crystal	space group	system	method	result
Ti₃Ir₂Zn₃	P6̄2m, no. 189	-	PBEsol	bulk elastic modulus 154 GPa
ZrPdAs	P31m, no. 157	-	HSE06	D(E) averaged from about 0.4 eV below to about 0.4 eV above EF 0.508 states/eV per atom
HfTi₂N₂	Immm, no. 71	(100)-oriented surface, 9.3 Å thick film	r²SCAN	E_surf 2.98 J/m²
Co₂CuAg₄Al	P4mm, no. 99	-	r²SCAN	volume 14.6 Å³ per atom
HfZr₂C₃	-	(101̄0)-oriented film, film thickness ~11 Å, {211}-oriented with respect to the parent cubic axes	r²SCAN	workfunction 3.54 eV
SrPd₆Si₄	P6̄m2, no. 187	-	r²SCAN	D(E) averaged from about 0.4 eV below to about 0.4 eV above EF 0.358 states/eV per atom
LaPtRhGe₂	-	(100)-oriented film, slab thickness of about 8 Å, indexed in the ordered cell, Pt atoms nearest the surface replaced with Ni	r²SCAN	D(E) averaged from about 0.2 eV below to about 0.2 eV above EF 0.641 states/eV per atom
Zr4Ag	I4/mmm	neutral Zr-on-Ag antisite, 25-atom cell	OFR2	D(E) averaged from about 0.4 eV below to about 0.4 eV above EF 1.227 states/eV per atom
cadmium iodide	-	ultrathin sheet	r²SCAN	E_vac − E_CBM 3.75 eV
Rh₃Al	I4/mmm, no. 139	-	HSE06	D(E) averaged from about 0.4 eV below to about 0.4 eV above EF 0.455 states/eV per atom
Sr2RhAuN	P4/mmm	C substituting for N, 1 in 6	v2-sregTM	D(E) averaged from about 0.4 eV below to about 0.4 eV above EF 0.390 states/eV per atom
RhSn	P6₃/mmc, no. 194	(101̄0)-oriented surface, 10.1 Å thick film	HSE06	theoretical band-gap energy 0.00 eV